DFT results

Formula & Space group & Functional & Length of lattice vector a [Å] & Lattice parameter b [Å] & Length of lattice vector c [Å] \\
\hline
LuNiSi$_3$ & Cmmm & vdW-DF-cx & 3.878 & 20.776 & 3.863 \\